Calculated properties

## freestanding (112)-oriented tetragonal Hf₀.₅Zr₀.₅O₂ (P42/nmc) thin film with a thickness of 8 cation layers, orientation referred to a 3.6 Å × 3.6 Å × 5.2 Å cell, cation planes alternately Hf and Zr, 1 surface O per 37 Å² on each face replaced with 2 F apiece
LDA on r2SCAN+rVV10 geometries results
remark: not checked against measurements; the film left that phase as it relaxed, and what it became depends on the search; rough, as the bare film leaves this phase
ΔE per O → 2 F exchange vs. the bare slab (HF in, H₂O out, negative if favorable): -3.041 eV

## a free-standing (110) film of 2 cation layers cut from tetragonal (P42/nmc) HfO2, indexed on a 3.6 × 3.6 × 5.2 Å cell, with 2 × (O replaced by 2 F) on each face per 26 Å² cell
PBEsol on r2SCAN+rVV10 geometries results
remark: not checked against measurements; the film left that phase as it relaxed, and what it became depends on the search; the bare film was held to its symmetry
ΔE per O → 2 F exchange vs. the bare slab (HF in, H₂O out, negative if favorable): -3.399 eV

## polar o-phase (Pca21) ZrO₂ (001) film with 6 layers of metal ions and vacuum on both sides, polar axis c, with 2 × (O added as a peroxide) on each face per 27 Å² cell, faces named by its polarization as cut
PBEsol on r2SCAN+rVV10 geometries results
remark: not checked against measurements; the film left that phase as it relaxed, and what it became depends on the search; rough, as the bare film leaves this phase
energy change on O₂ uptake by the bare film to form peroxide, per oxygen atom added (negative if favored): -0.006 eV